First-principles data

Formula & Space group & Case & Theory & Remark & Result \\
\hline
K$_{2}$SBrCl$_{5}$ & I4mm, no. 107 & - & MS0 & - & formation energy -0.99 eV/atom \\
SnGaIrCa & Cmc2$_{1}$, no. 36 & (010) facet, 10.5 Å film & r²SCAN+SOC & - & E$_{vac}$ − E$_{F}$ 2.92 eV \\
ZrCoNiSn & F-43m & Pd substituting for Co, 1 in 8 & r²SCAN+rVV10 & - & electron spin polarization in an energy window around E$_{F}$ -50.04 %; total spin moment m$_{s}$ of the cell 12.27 μB; largest on-site spin moment 1.556 μB \\
Hf5CN4 & I4/mmm & (110) surface, 9.0 Å film & LDA (VWN) & - & near-Fermi-level density of states (DOS, window half-width ≈ 0.2 eV) 0.260 states/eV per atom \\
SnTiS$_{3}$Se & Pm, no. 6 & two-dimensional structure, 1 layer & rVV10 & - & formation energy -0.78 eV/atom \\
GaAl$_{2}$B$_{3}$N$_{6}$ & P31m, no. 157 & (10$\bar{1}$0) facet, 12.8 Å film & HSE06@PBE & - & computed bandgap energy 3.73 eV \\
double perovskite FeCa$_{2}$SbO$_{6}$ & - & neutral calcium vacancy (VCa), 40-atom cell, from the pure elements & DFT (PBEsol) & not the ground state & E$_{form}$ 7.36 eV \\
PdP$_{2}$S$_{6}$ & C2, no. 5 & two-dimensional structure, 1 layer & HSE06+BSE & - & E$_{b}$ (lowest direct exciton) 0.643 eV; lowest bright exciton energy 1.179 eV \\